1. SnRbSb [R3m]: r²SCAN D_calc 4.585 g/cm³, average nearest-neighbour interatomic distance 3.197 Å, unit cell dimension a 4.429 Å, unit-cell parameter c 20.84 Å, average distance from the Sb site to its 3 nearest neighbors 2.925 Å
2. LaLiO2 [R-3m]: HSE V/N 18 A^3/atom
3. MnBaPF [P4/nmm]: GGA-PBEsol (remark: without LO-TO splitting) highest Γ-point phonon frequency 374 cm⁻¹
4. PtNb [P4/nmm]: GGA-PBEsol θD from elastic constants 282.9 K
5. ZnCoRe2 [P4mm], in the unit cell of Mn2CoZn: GGA-PBEsol (remark: without LO-TO splitting) highest Γ-point phonon frequency 330 cm⁻¹
6. Zr3SiSe [Cmcm], +0.8% (001) biaxial strain: vdW-DF-cx average DOS within approximately ±0.2 eV of the Fermi level 0.623 states/eV per atom
7. SnAlCu4 [F-43m]: r²SCAN D_calc 7.952 g/cm³, average nearest-neighbour interatomic distance 2.586 Å, unit cell dimension a 6.938 Å, average distance from the Al site to its 16 nearest neighbors 2.907 Å
8. ScBi3S3Te3 [Pm]: r2SCAN+D3(BJ) D_calc 6.514 g/cm³, average nearest-neighbour interatomic distance 2.785 Å, unit cell dimension a 7.226 Å, unit-cell parameter b 4.089 Å, unit-cell parameter c 10.23 Å, conventional unit cell angle β 104.0 degrees
9. Pb2CaF6 [Immm], in the unit cell of SrPb2F6: AM05 theoretical bandgap energy 4.5 eV
10. NbHf3C2N2 [P4/mmm]: HSE theoretical bandgap energy 0.0 eV
11. BiAgSr [P-6m2]: HSE heat of formation -0.7 eV per atom
12. Cu4TaMg [F-43m]: r²SCAN D_calc 9.388 g/cm³, average nearest-neighbour interatomic distance 2.569 Å, unit cell dimension a 6.876 Å, average distance from the Ta site to its 16 nearest neighbors 2.882 Å
13. AuInGa2 [P4/mmm]: vdW-DF2 (remark: doubtful: it relaxed to a cell whose proportions differ from the given one's by over 8%) heat of formation -0.1 eV per atom
14. ZnAgSc2 [Cmcm]: LDA heat of formation -0.4 eV per atom
15. BaMgCu2 [R-3m]: BEEF-vdW V/N 26 A^3/atom
16. LaMg2As2 [P-3m1]: GGA-PBEsol bulk modulus K 66 GPa